r2SCAN gives Sc2Zr2BiSb [I4mm] a lowest optical phonon at the zone centre (negative if imaginary) of 74.25 cm⁻¹.
EAM (force field) gives intermetallic FeCo2Pd [P4mm] a volume of 12.3 Å³ per atom.
vdW-DF-C09 predicts that the hafnium sulfide HfS2 [R-3m] (-1% uniaxial strain along [0001]) has a volume of 21.7 Å³ per atom.
PBEsol predicts that V5Zn [Cmmm] (on the lattice of V5Au) (remark: without LO-TO splitting) has a highest zone-center phonon frequency of 293 cm⁻¹.